the complexation of aqueous [Si(OH)₄] by C₂H₆O₂ to form [Si(C₂H₅O₂)(OH)₃] with loss of H₂O (ligand, in any protonation state: ethylene glycol) was studied in LC-ωPBE-D3(BJ)/SMD//B3LYP-D4 with no outer waters (remark: not checked against measurements, and ωB97M-V/SMD's mean absolute error on binding constants is 8.1 log units), where its log10 of the equilibrium constant at 25 °C equals -1.8.
the ligand exchange [HfCl₂(OH)₂(H₂O)₂] + Cl⁻ + H⁺ ⇌ [HfCl₃(OH)(H₂O)₂] + H₂O in water was studied in r²SCAN-D4/SMD//B3LYP-D4 with 12 explicit outer waters (remark: not checked against measurements, and ωB97M-V/SMD's mean absolute error on binding constants is 1.8 log units), where its log10 of the equilibrium constant at 25 °C equals -1.2.
the aqueous equilibrium [Ti(OH)4(H2O)2] + C7H6O3 ⇌ [Ti(C7H4O3)(OH)2(H2O)2] + 2 H2O (ligand, in any protonation state: salicylate) was studied in PBE0-D3(BJ)/SMD//B3LYP-D4 with 12 explicit outer waters (remark: not checked against measurements, and ωB97M-V/SMD's mean absolute error on binding constants is 1.8 log units), where its log10 of the equilibrium constant at 25 °C equals 10.2.
the aqueous equilibrium [CrO2Cl(OH)] + Cl⁻ + H2O + H⁺ ⇌ [CrO2Cl2(H2O)2] was studied in LC-ωPBE-D3(BJ)/SMD//B3LYP-D4 with no outer waters and a literature proton hydration energy (remark: not checked against measurements, and ωB97M-V/SMD's mean absolute error on binding constants is 8.1 log units), where its log10 of the equilibrium constant at 25 °C equals -2.7.
Within PBE0-D3(BJ)/SMD//B3LYP-D4 with no outer waters, the aqueous equilibrium [Si(OH)4] + C3H6O3 ⇌ [Si(C3H5O3)(OH)3] + H2O (ligand, in any protonation state: L-lactate) (remark: not checked against measurements, and ωB97M-V/SMD's mean absolute error on binding constants is 8.1 log units) is found to have a log10 of the equilibrium constant at 25 °C of -2.8.
Within r²SCAN-D4/SMD//B3LYP-D4 with 12 explicit outer waters, Ti(OH)₄(H₂O)₂ + C₆H₅NO₂ = Ti(C₆H₄NO₂)(OH)₃(H₂O) + 2 H₂O (aqueous) (ligand, in any protonation state: picolinate) (remark: not checked against measurements, and ωB97M-V/SMD's mean absolute error on binding constants is 1.8 log units) is found to have a log10 of the equilibrium constant at 25 °C of 9.0.
Within PBE0-D3(BJ)/SMD//B3LYP-D4 with no outer waters, the aqueous equilibrium [SnF4(OH)2]²⁻ + HF ⇌ [SnF5(OH)]²⁻ + H2O (remark: not checked against measurements, and ωB97M-V/SMD's mean absolute error on binding constants is 8.1 log units) is found to have a log10 of the equilibrium constant at 25 °C of 8.7.
Within r²SCAN-D4/SMD//B3LYP-D4 with 12 explicit outer waters, the formation of [HfF₂(OH)₄]²⁻ from [HfF(OH)₅]²⁻ and HF in aqueous solution with release of H₂O (remark: not checked against measurements, and ωB97M-V/SMD's mean absolute error on binding constants is 1.8 log units) is found to have a log10 of the equilibrium constant at 25 °C of 6.6.
the formation of [GeF₄(OH)₂]²⁻ from [GeF₃(OH)₃]²⁻ and HF in aqueous solution with release of H₂O was studied in PBE0-D3(BJ)/SMD//B3LYP-D4 with 12 explicit outer waters (remark: not checked against measurements, and ωB97M-V/SMD's mean absolute error on binding constants is 1.8 log units), where its log10 of the equilibrium constant at 25 °C equals 5.3.
the aqueous-phase conversion of [SiO(OH)₃]⁻ to [Si(H₂SiO₄)(OH)₃]⁻ by H₄SiO₄ with release of H₂O (ligand, in any protonation state: silicate) was studied in ωB97M-V/SMD//B3LYP-D4 with no outer waters (remark: not checked against measurements, and ωB97M-V/SMD's mean absolute error on binding constants is 8.1 log units), where its log10 of the equilibrium constant at 25 °C equals 3.0 and its standard Gibbs energy of reaction at 25 °C equals -17.2 kJ/mol.
Within ωB97M-V/SMD//B3LYP-D4 with no outer waters, the complexation of aqueous [Ge(OH)₄] by C₆H₆O₂ to form [Ge(C₆H₄O₂)(OH)₂(H₂O)] with loss of H₂O (ligand, in any protonation state: catecholate) (remark: not checked against measurements, and ωB97M-V/SMD's mean absolute error on binding constants is 8.1 log units) is found to have a log10 of the equilibrium constant at 25 °C of -1.8 and a standard Gibbs energy of reaction at 25 °C of 10.5 kJ/mol.
Within PBE0-D3(BJ)/SMD//B3LYP-D4 with no outer waters, the aqueous equilibrium [NbO(O2)(OH)2(H2O)2]⁻ + H2O2 ⇌ [NbO(O2)2(H2O)2]⁻ + 2 H2O (ligand, in any protonation state: peroxide) (remark: not checked against measurements, and ωB97M-V/SMD's mean absolute error on binding constants is 8.1 log units) is found to have a log10 of the equilibrium constant at 25 °C of 5.6.
Within ωB97M-V/SMD//B3LYP-D4 with no outer waters, the aqueous equilibrium [TaO(OH)4(H2O)]⁻ + C2H5NO2 ⇌ [TaO(C2H4NO2)(OH)3]⁻ + 2 H2O (ligand, in any protonation state: glycinate) (remark: not checked against measurements, and ωB97M-V/SMD's mean absolute error on binding constants is 8.1 log units) is found to have a log10 of the equilibrium constant at 25 °C of 6.8 and a standard Gibbs energy of reaction at 25 °C of -39.0 kJ/mol.
the formation of [WOF₆]²⁻ from [WOF₅(OH)]²⁻ and HF in aqueous solution with release of H₂O was studied in r²SCAN-D4/SMD//B3LYP-D4 with 12 explicit outer waters (remark: not checked against measurements, and ωB97M-V/SMD's mean absolute error on binding constants is 1.8 log units), where its log10 of the equilibrium constant at 25 °C equals 1.5.
the aqueous equilibrium [AsO2(OH)2]⁻ + C2H2O4 ⇌ [As(C2O4)(OH)4]⁻ (ligand, in any protonation state: oxalate) was studied in ωB97M-V/SMD//B3LYP-D4 with 12 explicit outer waters (remark: not checked against measurements, and ωB97M-V/SMD's mean absolute error on binding constants is 1.8 log units), where its log10 of the equilibrium constant at 25 °C equals 0.6 and its standard Gibbs energy of reaction at 25 °C equals -3.3 kJ/mol.
Within ωB97M-V/C-PCM//B3LYP-D4 with no outer waters, the aqueous-phase conversion of [SiO(OH)₃]⁻ to [Si(C₄H₄O₆)(OH)₃]⁻ by C₄H₆O₆ with release of H₂O (ligand, in any protonation state: L-tartrate) (remark: not checked against measurements, and ωB97M-V/SMD's mean absolute error on binding constants is 8.1 log units) is found to have a log10 of the equilibrium constant at 25 °C of 13.4.